First-principles data

[PBE0-D3(BJ)//ωB97X-D3(BJ)] the gas-phase ion-pair formation e⁻ + InH2Br → InH2⁺ + Br⁻ + e⁻ (remark: not checked against measurements): thermochemical threshold at 0 K = 7.10 eV
[ωB97M-V//ωB97X-D3(BJ)] gas-phase ion-pair formation e⁻ + Hf(OMe)4(NHMe2) → Hf(OMe)4⁻ + HNMe2⁺ + e⁻ (remark: not checked against measurements): thermochemical threshold at 0 K = 9.75 eV
[B2GP-PLYP-D3(BJ)//ωB97X-D3(BJ)] gas-phase dissociative electron attachment e⁻ + InMe3(SMe2) → InMe3⁻ + Me2S (remark: not checked against measurements): thermochemical threshold at 0 K = 0.41 eV
[B2GP-PLYP-D3(BJ)//ωB97X-D3(BJ)] the gas-phase dissociative ionization e⁻ + RuF(CO)4 → Ru(CO)4⁺ + F + 2 e⁻ (remark: not checked against measurements): thermochemical threshold at 0 K = 10.99 eV
[r²SCAN-D4//ωB97X-D3(BJ)] the gas-phase ion-pair formation e⁻ + CF3CH2OCF2CHF2 → CHF2CF2OCHCF3⁺ + H⁻ + e⁻, parent molecule: 1,1,2,2-tetrafluoroethyl 2,2,2-trifluoroethyl ether (remark: not checked against measurements): thermochemical threshold at 0 K = 11.77 eV
[B2GP-PLYP-D3(BJ)//ωB97X-D3(BJ)] the gas-phase dissociative ionization e⁻ + ZnMe(OSiH3) → Zn(OSiH3) + CH3⁺ + 2 e⁻ (remark: not checked against measurements): thermochemical threshold at 0 K = 12.98 eV
[ωB97M-V//ωB97X-D3(BJ)] gas-phase dissociative ionization e⁻ + SiEtCl2 → SiCl2⁺ + C2H5 + 2 e⁻ (remark: not checked against measurements): thermochemical threshold at 0 K = 11.38 eV
[B2GP-PLYP-D3(BJ)//ωB97X-D3(BJ)] gas-phase dissociative ionization e⁻ + NiCl2(cod) → NiCl(cod) + Cl⁺ + 2 e⁻, cod: 1,5-cyclooctadiene (remark: not checked against measurements; the double hybrid and the other functionals disagree): thermochemical threshold at 0 K = 14.93 eV
[r²SCAN-D4//ωB97X-D3(BJ)] gas-phase dissociative ionization e⁻ + Ge2 → Ge⁺ + Ge + 2 e⁻, parent molecule: digermanium (remark: not checked against measurements; an atom's spin-orbit lowering may be too small): thermochemical threshold at 0 K = 10.91 eV
[r²SCAN-D4//ωB97X-D3(BJ)] gas-phase ion-pair formation e⁻ + MoCpMe(CO) → MoCp(CO)⁺ + CH3⁻ + e⁻ (remark: not checked against measurements; a ground state's spin is unsure): thermochemical threshold at 0 K = 8.96 eV
[B2GP-PLYP-D3(BJ)//ωB97X-D3(BJ)] gas-phase dissociative ionization e⁻ + GeH3(NMe2) → GeH3⁺ + NMe2 + 2 e⁻ (remark: not checked against measurements): thermochemical threshold at 0 K = 10.96 eV
[CCSD(T)//ωB97X-D3(BJ)] the gas-phase dissociative electron attachment e⁻ + RhFCl → RhCl + F⁻ (remark: not checked against measurements): thermochemical threshold at 0 K = 0.71 eV